Computed values

With PBE+D3(BJ), we obtain for TaMoS₂Se₂ (P6̄m2) (+3% biaxial strain parallel to (0001)) a volume of 20 Å³ per atom. With DFT (PBE), we obtain for ordered GaP₀.₅Sb₀.₅ (R3m) a volume of 25 Å³ per atom.